DFT results

HSE06+D3(BJ) run on TeSe2 in C2, neutral Te_{i} defect, 24-atom simulation cell, Te-rich chemical potentials (remark: doubtful: it includes the strain energy of another functional's geometry) finished: E_f = 1.43 eV
PET-MAD-S 1.6 (machine-learned potential) run on Hg3Zn3SeTe5 in Pm, neutral Hg_{Zn} defect (site 2 of 3), pure-element reservoirs, 24-atom supercell finished: E_f = 0.92 eV
PBEsol run on MgSc4Ag5 in P4/mmm, neutral V_{Ag} defect (site 2 of 3), pure-element reservoirs, 40-atom supercell finished: E_f = 1.29 eV
PET-OMAD-S (machine-learned potential) run on InGa3Al3Sb7 in Imm2, neutral Ga_{i} defect, pure-element reservoirs, 28-atom supercell finished: E_f = 1.04 eV
r²SCAN run on K2YBiS4 in P2/m, neutral V_{Y} defect, pure-element reservoirs, 32-atom supercell finished: E_f = 10.28 eV
HSE06 run on CaLaInSn in F-43m, neutral Ca_{Sn} defect, pure-element reservoirs, 32-atom supercell (remark: doubtful: it includes the strain energy of another functional's geometry) finished: E_f = 0.54 eV
r²SCAN run on InAl3P4 in R3m, neutral V_{P} defect (site 1 of 4), pure-element reservoirs, 32-atom supercell (remark: doubtful) finished: E_f = 2.70 eV
LDA run on Na2Li2HfO4 in C2/m, neutral Na vacancy, 27-atom cell, from the pure elements (remark: doubtful: it includes the strain energy of another functional's geometry) finished: E_f = 4.10 eV
LDA run on Cs2Te3 in Immm, neutral V_{Te} defect (4-fold site), 35-atom simulation cell, Cs-rich chemical potentials (remark: doubtful: it includes the strain energy of another functional's geometry) finished: E_f = 0.52 eV
r²SCAN run on In5Al2PAs6 in Imm2, neutral V_{As} defect (site 1 of 6), pure-element reservoirs, 28-atom supercell finished: E_f = 4.08 eV
PET-OMat-S+D3(BJ) (machine-learned potential) run on In2PSb in P3m1, neutral Sb interstitial, 36-atom cell, from the pure elements finished: E_f = 1.51 eV
r2SCAN+rVV10 run on MgFeIr2 in Fm-3m, neutral Fe vacancy, 32-atom cell, from the pure elements (remark: doubtful: it includes the strain energy of another functional's geometry) finished: E_f = 3.93 eV
LDA run on MgCdZn4S6 in R3m, neutral Zn_{Cd} defect, pure-element reservoirs, 48-atom supercell (remark: doubtful: it includes the strain energy of another functional's geometry) finished: E_f = -0.35 eV
rev-vdW-DF2 run on HfPt4Se10 in P-3m1, neutral Hf_{Pt} defect (site 1 of 2), pure-element reservoirs, 45-atom supercell (remark: doubtful: it includes the strain energy of another functional's geometry) finished: E_f = -2.33 eV
PET-OMat-S (machine-learned potential) run on Ir2Rh3 in P-1, neutral V_{Ir} defect (next to 5 Ir and 7 Rh), 30-atom simulation cell, Rh-rich chemical potentials finished: E_f = 1.74 eV
LDA run on PtSe in P42/m, neutral Ne interstitial, 32-atom cell, Se-rich (remark: doubtful: it includes the strain energy of another functional's geometry) finished: E_f = 2.26 eV